Crystal, Symmetry, Case, Theory, Remark, Mean electron mass [m_e], experiment
CsBrCl2, P63/mmc, +2% biaxial strain in the (0001) plane, GLLB-SC, -, 2.29, -
monoclinic MgZn3O4, Cm, -, r²SCAN, -, 0.25, -
monoclinic Ga2Te2ClBr, Cm, -, MS-PBEl, doubtful, 0.39, -
Au2GaAsSe4, I-4, -, r²SCAN, -, 0.28, -
tetragonal tin dioxide, I4/m, +3.38% shear strain between [100] and [001], PBEsol, -, 0.30, unstrained SnO2 (P42/mnm): electron mass = 0.3 m_e (density-of-states)
monoclinic Cs2BaGe2Te4, C2/m, -, PBEsol, -, 0.23, -
K2CdH4, I4/mmm, -, PBEsol, -, 0.37, -
trigonal Pb5BeS3Se3, P3m1, -, MS1, -, 0.58, -
triclinic C16H24B2P2, P-1, at 2 GPa, HSE06+D3(BJ), -, 2.27, -
tetragonal LiSr2AuO4, P4/mmm, -, r²SCAN, -, 1.09, -
monoclinic C2H9N4O4Sb, Cc, -, r²SCAN+D3(BJ), -, 1.91, -
monoclinic Rb3NaAu2As2, Pm, -, PBEsol, -, 0.31, -
tetragonal Li2BaSnO4, I-42m, -, PBEsol+D3(BJ), -, 0.46, -
rhombohedral PbZnSSe, R3m, -, r²SCAN, -, 0.76, -
rhombohedral CsInTlBi, R3m, on the lattice of CsLiTlBi, PBEsol, doubtful: the gap is so narrow that the bands may be inverted, 0.09, -
MgHg2Se3, Cc, -, HSE06, -, 0.09, -
C2H6Cl5SeTa, Cmc21, at 1 GPa, rVV10, doubtful, 3.72, -
CaPb2S3, I4/mmm, -, r²SCAN, -, 0.24, -
RaMgBiH, P3m1, -, PBEsol, -, 0.23, -
triclinic C12H10Cl2ZnN2O4, P-1, -, r²SCAN+D3(BJ), -, 2.49, -
triclinic C5H9Cl4Hg2NO2, P1, -, rVV10, doubtful: the cell isn't fully relaxed, 0.98, -
trigonal Mo2W2S7Te, P3m1, +1.6% uniaxial strain along [11-20], HSE06+D3, -, 0.38, -
C10H11NTe, P-1, at 4 GPa, HSE06+D3(BJ), -, 2.15, -
orthorhombic Ba4BiI5, Immm, +1.12% shear strain between [010] and [001], r²SCAN, -, 0.44, -
urea phase IV (CH4N2O), -, -, rVV10, doubtful, 0.94, -
triclinic C2Cl16Si6, P-1, at 4.5 GPa, r²SCAN+D3(BJ), -, 0.97, -
cubic NaPbTiBiO6, F-43m, -, rMS-RPBEl, -, 0.34, -
trigonal KFeAlH6, P312, -, r²SCAN, -, 1.44, -
rhombohedral LuGaB2O6, R-3, -3% biaxial strain in the (0001) plane, PBEsol, -, 0.58, -
hexagonal tungsten diselenide, P-6m2, at 2 GPa, GFN1-xTB (tight binding), -, 0.53, -
tetragonal AgBGeS4, I-4, -, WC, -, 0.38, -
triclinic IBr3, P-1, -, vdW-DF-cx, -, 0.51, -